formula & space group & case & method & remark & result \\
\hline
Zr₅Pb₃P & P6₃/mcm, no. 193 & neutral P vacancy (VP), 36-atom cell, from the pure elements & HSE & doubtful: it includes the strain energy of another functional's geometry & formation energy 2.67 eV \\
Ba₆Ni₅O₁₅ & R32, no. 155 & Al-for-Ni substitution (AlNi) (site 3 of 3), 1 in 5 & vdW-DF & - & calculated largest energy gap near the Fermi level 0.859 eV; calculated ε(lowest unoccupied) − ε(highest occupied) 0.000 eV \\
GeSbSe & C2/m, no. 12 & sheet, 2 layers & HSE06+D3 & - & cleaving energy 0.28 J/m² \\
Sc₃MnS₆ & R3, no. 146 & Ti-for-Sc substitution (TiSc) (site 1 of 3), 1 in 9 & r²SCAN & - & substitution energy 0.88 eV \\
Hf5In2 & - & (100) film, about 13 Å thick ({211} on the underlying cubic axes), with Sc for the outermost Hf & HSEsol+SOC & - & calculated VBM–CBM gap 0.00 eV \\
LiSn₃BiTe₅ & R3m, no. 160 & - & r²SCAN & - & directional harmonic mean hole mass ⟨1/mh*⟩⁻¹ 0.526 m_e \\
Y₂NbIr₃ & P6₃/mmc, no. 194 & Ta-for-Y substitution (TaY), 1 in 12 & TM & - & mean density of states in a window of roughly ±0.4 eV centred on EF 0.698 states/eV per atom \\
Sr2AgCu3P4 & P-4m2 & neutral Cu vacancy (4-fold site), 30-atom cell, from the pure elements & r²SCAN+SOC & doubtful: it includes the strain energy of another functional's geometry & formation energy 0.61 eV \\
MgYAg₆ & C2/m, no. 12 & Pb-for-Ag substitution (PbAg) (next to 8 Ag, 3 Mg and 1 Y), 8.33% Pb & r²SCAN & - & lattice parameter a 9.460 Å; unit-cell edge length b 4.401 Å; lattice parameter c 8.374 Å; ⟨d⟩ from the doped site to its 12 NNs 3.079 Å; relative change in mean atomic volume 3.707 % \\
Cd₂OSe(110) surface & I-42d, no. 122 & 7.9 Å film & HISS & doubtful: it includes the strain energy of another functional's geometry & E_surf 0.51 J/m² \\
Cu2Sb-type MnAlGe & - & Cu-for-Mn substitution (CuMn), 1 in 8 & HSE & - & mean density of states in a window of roughly ±0.4 eV centred on EF 0.272 states/eV per atom; spin polarization P close to the Fermi level -12.52 %; net magnetic moment of the simulation cell (spin only) 24.46 μ_B; max. atomic spin moment ms 3.904 μ_B \\
Na₃MoCl₆ & P-31c, no. 163 & neutral Na vacancy (VNa) (site 1 of 2), 40-atom cell & BEEF-vdW & - & net magnetic moment of the simulation cell (spin only) 11 μ_B; max. atomic spin moment ms 2.496 μ_B \\